formula & symmetry & case & theory & remark & result & experiment \\
\hline
C32H34N2O2S2 & P-1 & at 3 GPa & HSE06+D3(BJ) & doubtful: the cell isn't fully relaxed; without LO-TO splitting & highest phonon wavenumber at q = 0 (without LO–TO splitting) 3286 cm^-1 & - \\
aluminium orthophosphate & P21 & - & TPSS & - & computed electronic band gap 6.08 eV & AlPO4 (phase not stated): optical gap 8.1 eV \\
CdSnAsSb & Cc & - & r²SCAN & - & shortest bond length from As to its first coordination sphere 2.642 Å; longest As–X distance (X = first-shell neighbor) 2.667 Å & - \\
Si2C3 & C2/m & - & r²SCAN & - & average volume per atom 10.0 Å^3/atom & - \\
Sc4CSb2 & I4/mmm & - & LDA & - & enthalpy of formation -0.95 eV per atom & - \\
NaAu3ZrTe4 & P-42m & -1.2% biaxial strain in the (100) plane & GGA-PBEsol & - & electron band mass 0.29 mₑ & - \\
MnAg5 & Cmmm & - & LAK & - & net magnetic moment μ 0.72 Bohr magnetons per atom & - \\
LiBa2CuAs2 & P-6m2 & - & GGA-PBEsol & - & a-axis lattice constant 4.420 Å; cell parameter along the c axis 8.904 Å; mass density 5.456 g/cm³; mean distance to the closest neighbouring atom 2.827 Å & - \\
Ag2Al & Pmmn & - & MS0 & - & average DOS within approximately ±0.2 eV of the Fermi level 0.306 states/eV per atom & - \\
Ti4FeC2N3 & R3m & - & LDA & - & average DOS within approximately ±0.2 eV of the Fermi level 0.257 states/eV per atom & - \\
YZrGe & I4/mmm & - & PET-MAD-S 1.6 (machine-learned potential) & without LO-TO splitting & highest phonon wavenumber at q = 0 (without LO–TO splitting) 219 cm^-1 & - \\
B7N3P3As & Imm2 & +2.4% uniaxial strain along [001], other dimensions held & HSE & - & computed minimum vertical band gap 1.266 eV & - \\